crystal	case	functional	remark	+4/0 trap level above the valence band edge of amorphous InGaZnO4 [eV]
O vacancy with 2 H added, near the interface between amorphous SiO2 and the amorphous InGaZnO4 beneath it (model 2)	5.7 angstroms inside the SiO2 (amorphous) from interface 1	TASK	one site in one model; the passivant doesn't stay bonded at the defect; includes a wider rearrangement of the stack; its depth differs with its charge; the same calculation in HSE06 missed its lab check	0.68